{"compound": "CrTi2MoN4", "space_group": "P3m1", "system": "(11-20) surface plane, thickness t = 5.6 Å", "method": "PBEsol", "remark": "doubtful: the average over energy may be far from the value at the Fermi level itself, and can even change the other way", "DOS within ~0.2 eV of E_F [states/eV per atom]": 0.572}
{"compound": "MgCd2Cl6", "space_group": "C2/m", "system": "2D sheet, 2 ML", "method": "rVV10", "CBM depth below vacuum [eV]": 4.38}
{"compound": "YScFe2CGe2", "space_group": "Cm", "system": "(010) surface plane, thickness t = 5.8 Å", "method": "HSE03", "remark": "doubtful", "work function [eV]": 4.06}
{"compound": "LaScGeO5", "space_group": "C2/c", "system": "Y substituting for La, 1 in 4", "method": "PBEsol", "calculated widest DOS gap near the Fermi level E_F [eV]": 3.768, "calculated energy separation between the highest filled and lowest empty states [eV]": 3.768}
{"compound": "Co6CuAu11In12", "space_group": "P31m", "method": "HSE06", "DOS within ~0.4 eV of E_F [states/eV per atom]": 0.242, "maximum atom-resolved spin moment [Bohr magnetons]": 2.013}
{"compound": "zinc-blende ZnSe", "system": "Ge_Se, on 1 of 16 sublattice sites", "method": "r2SCAN", "substitution energy E_sub [eV]": 4.16}
{"compound": "LaScO2S", "space_group": "Cmcm", "method": "SevenNet-0 (machine-learned potential)", "largest normal-mode wavenumber at the simulation cell's Brillouin-zone center [cm-1]": 610.3}
{"compound": "Mo3RuGe4", "space_group": "R3", "method": "r2SCAN", "calculated band-gap energy [eV]": 0.00}
{"compound": "PbCdBr2I2", "space_group": "C2/m", "system": "2D sheet, 3 ML", "method": "r2SCAN+D3(BJ)", "remark": "doubtful", "direction-averaged hole mass m_h (harmonic mean) [m₀]": 0.728}
{"compound": "TaMo3Se7Te", "space_group": "Cm", "system": "neutral Se vacancy (site 3 of 7), 24-atom cell", "method": "HSE12s", "DOS within ~0.4 eV of E_F [states/eV per atom]": 0.167}
{"compound": "α-gallium(III) oxide", "space_group": "R-3c", "system": "(0001) surface plane, thickness t = 9.0 Å", "measured": "Ga2O3 (C2/m): electron affinity 4 eV (approximate)", "method": "r2SCAN", "CBM depth below vacuum [eV]": 3.53}
{"compound": "ordered Ba0.75Sr0.25SbH", "space_group": "P1", "method": "PET-OMat-S (machine-learned potential)", "compression modulus [GPa]": 27}
{"compound": "Fe8Co6MnNi", "space_group": "Fmmm", "method": "MACE-MPA-0 (machine-learned potential)", "G_VRH [GPa]": 89.22, "E_VRH [GPa]": 231.1, "largest normal-mode wavenumber at the simulation cell's Brillouin-zone center [cm-1]": 279.8, "energy relative to the composition-weighted average of Fe4Co3Ni and Fe4Co3Mn in their Pmmm forms [meV atom⁻¹]": 2.688, "Poisson's ratio from the Hill-averaged bulk and shear moduli": 0.295, "isotropic aggregate V_P [km s⁻¹]": 6.129}
{"compound": "Ca4PoTe3", "space_group": "Pm-3m", "method": "HSE06", "atomic volume [A^3/atom]": 33.1}
{"compound": "Zn2GeSi2O8", "space_group": "C2/m", "system": "Sb substituting for Si, 16.7% Sb", "method": "RS-DDH", "calculated energy separation between the highest filled and lowest empty states [eV]": 2.355, "total magnetic moment per cell [Bohr magnetons]": 1, "maximum atom-resolved spin moment [Bohr magnetons]": 0.218}
{"compound": "PbBiO2F", "space_group": "P21/m", "system": "In_Pb, on 1 of 6 sublattice sites", "method": "HSE06", "calculated energy separation between the highest filled and lowest empty states [eV]": 1.244, "total magnetic moment per cell [Bohr magnetons]": 1, "maximum atom-resolved spin moment [Bohr magnetons]": 0.158}